## Mg3Pt3In2 [P63/mcm], neutral Mg-on-In antisite, 32-atom cell
r2SCAN meta-GGA results
DOS within ~0.4 eV of EF: 0.345 states/eV per atom

## Zr2V3Cr [R-3m, no. 166], Ti_V, 1/12 substitution
r2SCAN meta-GGA results
DOS within ~0.4 eV of EF: 1.343 states/eV per atom

## MgRh4ZnGa2 [P4/mmm, no. 123], V_Ga^0 (site 2 of 2), 32-atom supercell
HSE06 hybrid DFT results
DOS within ~0.4 eV of EF: 0.305 states/eV per atom

## BaMg8Al4 [I4/mmm, no. 139], V_Mg^0 (10-fold site), 52-atom supercell
r²SCAN+D3(BJ)+SOC results
DOS within ~0.4 eV of EF: 0.380 states/eV per atom

## Nb4SiC2 [Cmcm, no. 63], In_Si, 1/6 substitution
DFT (PBEsol) results
DOS within ~0.4 eV of EF: 0.412 states/eV per atom

## Si4C3Ge [Pm, no. 6], V_Ge^0 (site 2 of 2), 32-atom supercell
SCAN results
DOS within ~0.4 eV of EF: 0.104 states/eV per atom

## TiRu2Ni2Al3 [Amm2, no. 38], Co_Ru, dopant: Co, 25%
optB86b-vdW results
DOS within ~0.4 eV of EF: 0.497 states/eV per atom

## Fe5Co3B8 [Pm, no. 6]
HSE06 hybrid DFT results
DOS within ~0.4 eV of EF: 0.235 states/eV per atom
spin polarization ratio near the Fermi energy: -24.38 %
largest on-site spin moment: 2.749 μ_B

## Pd5InSe [P4/mmm, no. 123]
r²SCAN-L results
DOS within ~0.4 eV of EF: 0.425 states/eV per atom

## B2 rhodium aluminide [Pm-3m, no. 221]
DFT (PBEsol) results
DOS within ~0.4 eV of EF: 0.321 states/eV per atom
GH: 107.5 GPa
Hill Young's modulus EH: 276.1 GPa
elastic stiffness coefficient c11: 336.7 GPa
elastic stiffness coefficient c12: 151.2 GPa
elastic stiffness coefficient c44: 118.7 GPa

## ScCo2In [P4/mmm, no. 123], In_Sc^0, 32-atom supercell
DFT (PBEsol) results
DOS within ~0.4 eV of EF: 0.557 states/eV per atom

## Ta3Pd2 [I4/mmm]
HSE06 hybrid DFT results
DOS within ~0.4 eV of EF: 0.547 states/eV per atom

## Ir6Cu6Al11Ga [P1, no. 1], dopant pair: middle
HISS results
DOS within ~0.4 eV of EF: 0.058 states/eV per atom

## Ca2MgZn3 [P63/mmc], neutral Mg vacancy, 36-atom cell
HSE06 hybrid DFT results
DOS within ~0.4 eV of EF: 0.460 states/eV per atom

## TaPdCu4 [F-43m, no. 216], Pt_Pd, 1/4 substitution
HSE06 hybrid DFT results
DOS within ~0.4 eV of EF: 0.352 states/eV per atom

## VNbO4 [Pmma], neutral V interstitial, 24-atom cell
mBEEF results
DOS within ~0.4 eV of EF: 0.251 states/eV per atom
spin polarization ratio near the Fermi energy: 49.52 %
total spin magnetic moment of the cell: 11.84 μ_B
largest on-site spin moment: 2.709 μ_B